4-layer MoSe2 with AbA BcB AbA BaB stacking, sites lettered from the bottom, anions in capitals
functional: DFT (LDA)
remark: not checked against measurements
lattice parameter fixed to that of the isolated monolayer: 3.244 Å
electrostatic potential step Δφ across the slab (vacuum above minus below): -0.9 mV
vertical electric polarisation P_2D (upwards taken as positive): -0.008 pC/m

multilayer WSe2 (layers: 5, stacking: AbA CaC AcA CaC AbA), sites lettered from the bottom, anions in capitals
functional: r²SCAN+rVV10
lattice parameter fixed to that of the isolated monolayer: 3.303 Å

3-layer stack of BN in Ab Bc Ab stacking, sites lettered from the bottom, anions in capitals
functional: optB86b-vdW
remark: not checked against measurements
lattice parameter fixed to that of the isolated monolayer: 2.510 Å
interlayer binding energy per interface: 24.96 meV Å⁻²
electrostatic potential step Δφ across the slab (vacuum above minus below): 0.0 mV
vertical electric polarisation P_2D (upwards taken as positive): 0.000 pC/m

multilayer MoS2 (layers: 5, stacking: AbA BaB AcA BaB AbA), sites lettered from the bottom, anions in capitals
functional: rev-vdW-DF2
remark: not checked against measurements
lattice parameter fixed to that of the isolated monolayer: 3.163 Å
interlayer binding energy per interface: 22.72 meV Å⁻²
electrostatic potential step Δφ across the slab (vacuum above minus below): 0.0 mV
vertical electric polarisation P_2D (upwards taken as positive): 0.000 pC/m